DFT results

compound	symmetry	case	method	remark	result
hexagonal La2O3	-	hafnium dopant on a lanthanum site complexed with a strontium dopant on a lanthanum site, lowest-energy structure taken separately for each charge	DD-r2SCAN	not checked against measurements	relaxation volume (charge 0) -1.4 Å³; slope of the formation energy with tensile biaxial strain in the (001) plane (charge 0) 137 meV/%; slope of the formation energy with tensile strain under uniaxial stress along [100] (charge 0, minimum over orientations) 19 meV/%; slope of the formation energy with tensile strain under uniaxial stress along [100] (charge 0, maximum over orientations) 38 meV/%
hexagonal C1 W1	P-6m2, hexagonal	Mo randomly substituted for W, 2.9 defects per 100 lattice sites, i.e. 6% of the W sublattice	DFT (PBEsol)	-	shortest distance from Mo to the nearest Mo 4.05 Å; shortest distance from Mo to the nearest W 2.82 Å; shortest distance from Mo to the nearest C 2.19 Å; shortest distance from W to the nearest W 2.82 Å; shortest distance from W to the nearest C 2.18 Å; shortest distance from C to the nearest C 2.82 Å